Calculated properties

Compound	System	Functional	Remark	Overall barrier (largest rise from any state to a later one, desorption included) [eV]
β-Si3N4(0001) with mixed NH2 (6.0 per nm²) and NH (6.0 per nm²) termination	reaction Hf-N-H* + Si2Cl6 → Hf-N-Si(SiCl3)Cl2* + HCl (next cycle's ligand exchange; following N-H* + HfCl4 → N-HfCl3* + HCl and then N-HfCl3* + NH3 → N-HfCl2(NH2)* + HCl and then N-HfCl2(NH2)* + NH3 → N-HfCl(NH2)2* + HCl and then N-HfCl(NH2)2* + NH3 → N-Hf(NH2)3* + HCl; the grafted Hf is bonded to one N and two NH2 of the surface; SiCl3 = trichlorosilyl), 1.50 nm² supercell	ωB97M-V//r2SCAN+rVV10	r2SCAN+rVV10 missed its lab check on barriers; a higher saddle may lie on the way; a lower path may exist; the path ends above the lowest product, and the step's own rise may be far lower	1.20